Computed values

With r2SCAN meta-GGA, we obtain for Ni₃Mg₂P (R3̄m, no. 166) a V/N of 13 Å³/atom.